DFT results

Crystal & Space group & Functional & C44 [GPa] & ν_VRH & Longitudinal wave speed c_L in a polycrystal [km/s] & Polycrystalline transverse sound velocity [km/s] & θ_D from the mean sound velocity [K] \\
\hline
CaTaNO2 & P4mm & SevenNet-l3i5 (machine-learned potential) & 37.54 & 0.310 & 4.950 & 2.597 & 362.7 \\